First-principles data

Fr₄RbAu₅ (I4/m)
functional: r2SCAN
magnetization M: 0.0 Bohr magnetons per atom

rhombohedral BiFeO3 (R3c)
functional: r²SCAN+U
formation energy per atom: -1.5 eV atom⁻¹

Fe₂AgGe (P-3)
functional: r2SCAN
mean atomic volume: 14 Å^3/atom

ZnAl₂TiS₆ (P2/m), without spin polarization
functional: r²SCAN+rVV10
ρ_calc: 3.25 g/cm³
cohesive energy per atom: 4.54 eV atom⁻¹

Zr₃N (Im-3)
functional: r2SCAN
mean atomic volume: 19 Å^3/atom

BaSiH6 (R-3m)
functional: r2SCAN
first-step weight loss due to H₂ release: 2.35 %

NaMnCrO4 (Imma)
functional: r²SCAN+U
ρ_calc: 4.22 g/cm³
ΔE vs. competing phases: 48 meV per atom

TiGe (Pnma)
functional: r2SCAN
remark: the crystal is unstable
energy released on H₂ uptake: 0.38 eV per molecule

ScZr₃Fe₂Ru₂Sn₄ (Pm)
functional: r2SCAN
largest local moment: 2.62 μ_B
volume magnetization μ0M: 0.00 T
spin polarization ratio at the Fermi energy (absolute value): 0.00 %
E(lowest non-FM order) − E(FM): -59.9 meV per magnetic atom

LaYGa₂O₆ (P31m)
functional: r2SCAN
calculated band gap Eg: 3.4 eV

Ba2ZrPoO6 (Fm-3m)
functional: HSE06
calculated band gap Eg: 4.0 eV

LaNbSn₂ (Cmcm)
functional: r2SCAN
mean atomic volume: 27 Å^3/atom

MgGeP₂ (I-42d)
functional: HSE06
magnetization M: 0.0 Bohr magnetons per atom

NaAgFe₂S₄ (Pc)
functional: HSE06
mean atomic volume: 23 Å^3/atom

ScRuSn2 (Cmce)
functional: r2SCAN
mean atomic volume: 22 Å^3/atom

LiGaAl₂As₂Se₂ (Pmc2₁)
functional: HSE06, with r²SCAN's spin-orbit correction
calculated absorber band gap in the cell: 2.04 eV

Ni2WO5 (P-1)
functional: r²SCAN+rVV10
largest local moment: 1.62 μ_B
volume magnetization μ0M: 0.00 T
E(lowest non-FM order) − E(FM): -13 meV per magnetic atom

LiCuMn₃Se₄ (P-43m)
functional: HSE06
formation energy per atom: -1.0 eV atom⁻¹

Mg₂Fe₂SnGe (P4mm)
functional: PBEsol
mean atomic volume: 17 Å^3/atom

Ti₂V₃P₅ (Cmcm)
functional: r²SCAN+rVV10
ρ_calc: 4.57 g/cm³
ΔE vs. competing phases: 24 meV per atom
cohesive energy per atom: 5.31 eV atom⁻¹
total DOS at the Fermi energy: 0.42 per eV per atom

FeSbO4 (P-421m)
functional: r²SCAN+U
largest local moment: 4.01 μ_B
volume magnetization μ0M: 0.00 T
E(lowest non-FM order) − E(FM): -87 meV per magnetic atom

Sc₂MnFeRu₂ (Ama2)
functional: r2SCAN
ρ_calc: 7.08 g/cm³
ΔE vs. competing phases: 46 meV per atom
cohesive energy per atom: 5.10 eV atom⁻¹
total DOS at the Fermi energy: 0.91 per eV per atom

YAsS (Pnma)
functional: r2SCAN
magnetization M: 0.0 Bohr magnetons per atom

Li₂Cr₂B₄O₉(OH)₃ (Pc)
functional: r²SCAN+U
compression modulus: 131 GPa